optB88-vdW run on SnGeSi10 (space group Pm, #6) (remark: doubtful: it includes the strain energy of another functional's geometry) finished: energy of mixing from GeSi5 and SnSi5 in the Pm structure = 4.594 meV/atom